orthorhombic BaCuAs₂ (Cmcm, orthorhombic), (001) in-plane biaxial strain of -1%
functional: PET-MAD-S 1.6 (machine-learned potential)
atomic volume: 22.4 Å3/atom